Computed values

With DFT-r2SCAN, we obtain for InZr₂TiN₅ in No. 8 a formation energy of -1.3 eV/atom.
Calculations on SrTaVO₆ in No. 14 with DFT-r2SCAN yield an average volume per atom of 14 Å^3/atom.
With DFT-r2SCAN, we obtain for K₃MgHf₂Ti₂Te₁₀ in No. 2 (remark: the magnetic order is undecided) a largest site-resolved magnetic moment of 0.52 Bohr magnetons and a saturation magnetization of 0.02 T.
With r²SCAN+U, we obtain for LuCuO₃ in No. 36 an average volume per atom of 12 Å^3/atom.